Computed values

Crystal; Space group; System; Functional; Remark; Result
Ca1 Ge1 Ir1 Pt1 Si1; Pmm2, #25; superlattice, 1/1 stacking; DFT (LDA); -; electronic density of states near the Fermi level (within about 0.4 eV) 0.365 states/eV per atom
Bi1 In1 Se1 Te1; P3m1, #156; superlattice, 3/3 stacking; HSEsol; doubtful: the gap is so narrow that the bands may be crossed or inverted; computed bandgap 0.0 eV